Computed values

formula	symmetry	case	functional	ΔE_sub [eV]
gamma-pentaniobium trisilicide	-	Co_Si center, 1 of 12 replaced	hybrid DFT (HSE06)	2.45
PdNiGe	P4/nmm, No. 129	Ag_Ge center, 1 of 8 replaced	DFT (r2SCAN)	2.03